{"formula": "fluorinated (111) facet of bixbyite In2O3 carrying 3.4 F per square nanometre", "case": "ligand transfer F* + AlCl(CH3)2 → CH3* + AlFCl(CH3), which hands CH3 to a top In atom (originally bonded to 3 O and 3 F; already with 1 CH3 in place of as many F), lateral cell area of 1.78 nm²", "xc": "r2SCAN+rVV10", "remark": "the ligand ends on another atom", "r(C-In) in the product, atoms meant to bond [Å]": 4.78}